| formula | system | functional | remark | result |
|---|---|---|---|---|
| hydroxylated wurtzite ZnO(0001), with 5.6 bridging OH per nm² | surface Zn atom (bonded to 4 O; 1.3 Å below the adsorbate-free surface's top heavy atom; one of 2 alike) beside the adsorbed product of the step O-H* + AlCl3 → O-AlCl2* + HCl, coverage 0.92 per nm² | PBEsol ΔSCF on r²SCAN+rVV10 geometries | its lab check passed, but had no case like this; the slab has an unscreened polarization field; the slab's own field lowers the top's lines by roughly 0.2 eV against the substrate's; the product may have lower forms | XPS chemical shift of Zn 2p3/2 from the substrate component 0.34 eV |
| a-InGaZnO$_{4}$ with OH coverage of 6.9 nm⁻² | surface Zn atom (bonded to 3 O, and to Cl of the adsorbate; 0.8 Å below the adsorbate-free surface's top heavy atom) beside intact adsorbed Si2Cl6, coverage 0.86 per nm² | HSE06 ΔSCF on r²SCAN+rVV10 geometries | its lab check passed, but had no case like this; one small patch, and a learned potential made the glass; the surface is metastable, as it has a lower form; at best metastable, as a reacted form is lower; a bond of the surface opens | XPS chemical shift of Zn 2p3/2 from the substrate component 0.93 eV |
| bare, unpassivated (110) RuAl | Zn atom (bonded to 2 C, and to 2 Al and 2 Ru of the surface) of intact adsorbed ZnEt2, coverage 1.00 per nm² | r²SCAN ΔSCF on r²SCAN+rVV10 geometries | not checked against measurements; at best metastable, as a reacted form is lower | core-level Zn 2p3/2 binding-energy shift (relative to Zn bonded to 2 C in gaseous ZnEt2, after adding the adsorbate-free surface's work function) -2.26 eV; initial-state part of the Zn 2p3/2 shift (relative to Zn bonded to 2 C in gaseous ZnEt2, after adding the adsorbate-free surface's work function) 1.18 eV; final-state (screening) part of the Zn 2p3/2 shift (relative to Zn bonded to 2 C in gaseous ZnEt2, after adding the adsorbate-free surface's work function) -3.44 eV |